Calculated properties

When the B–vacancy pair moving on the C sublattice in carbon [Fd-3m, cubic] (path: the lowest for long-range travel, charge -2) is calculated with GGA-PBEsol (remark: the pair may not be bound; the same calculation in r2SCAN missed its lab check), the ΔVm (> 0 if the migration barrier rises under compression) is -0.6 Å³, the biaxial strain sensitivity of the activation energy for migration, (001) plane, tension positive, signed minimum over orientations is 3 meV/%, the maximum ∂Em/∂ε_biax over orientations, (001) plane, tensile strain positive is 73 meV/%, the smallest signed change in migration barrier per unit tensile strain over all orientations, uniaxial stress along [110] is -138 meV/% and the highest change in migration barrier per unit tensile strain over all orientations, uniaxial stress along [110] is 141 meV/%.
When the Cl-P pair (Cl on Cu's site and P on Cu's site) in copper [Fm-3m, cubic] (108-site supercell, 3.09 Å apart, on lattice sites 2.53 Å apart, sharing no host neighbours) is calculated with RPBE on rescaled r²SCAN geometries (remark: the same calculation in r2SCAN missed its lab check on indium's pairs in Cu and Ag), the Eb (positive if bound) is 0.185 eV.
We ran r²SCAN on C at an interstitial site in β-silicon nitride (net charge -2, at the N lattice position having 3 Si atoms 1.73 to 1.74 Å away) and found that its Bader charge of one N atom 3.5 Å from the defect center is -2.32 e and its Bader charge of one N atom 4.3 Å from the defect center is -2.28 e.
When a neutral P atom interacting with a neutral Sc atom in vacuum (lowest-energy state found, with respect to the isolated atoms) is calculated with scalar-relativistic CCSD(T) (remark: not checked against measurements), the interaction energy at a separation of 2 Å is -1.927 eV.
When gaseous AlMe2(acac) (name: (acetylacetonato)dimethylaluminium) is calculated with ωB97M-V//ωB97X-D3(BJ), the C 2p character of the vertically ionized orbital is 68 %, the O 2p character of the vertically ionized orbital is 19 %, the C 2s character of the vertically ionized orbital is 4 % and the root-mean-square radius of the orbital emptied on vertical ionisation is 2.4 Å.
We ran ωB97M-V//ωB97X-D3(BJ) on the protonolysis reaction SiCl(CH3)3(g) + HI(g) → SiI(CH3)3(g) + HCl(g) (remark: this method missed its lab check on activation energies) and found that its ΔH‡ (298 K, singlet path, vs. separated reactants) is 154.2 kJ mol⁻¹.
When the aqueous cleavage of the Si-N bond of Si(NH2)2(OH)-NHSiH3 (a cluster model of silicon nitride) by water (helped by NH4⁺) (3 extra explicit H2O, [etchant] = 1 M, associative pathway) is calculated with LC-ωPBE-D3(BJ)/SMD//B3LYP-D4 (remark: this method missed its lab check; in ωB97M-V/SMD it lies below a neighboring minimum, so is no barrier from that side), the ΔG(separated reactants → H-transfer TS3) at 25 °C is -5.3 kJ mol⁻¹.
We ran RPBE//rev-vdW-DF2 on the loss of one H atom from adsorbed Ni(CH2CHCH2)2 to the Ni(111) surface, leaving Ni(CH2CHCH2)(CH2CHCH)* and H* (remark: it probably has a faster way to split) and found that its forward activation barrier from the adsorbed reactant is 0.60 eV and its transition-state energy referenced to the vapour-phase reactant is 0.57 eV.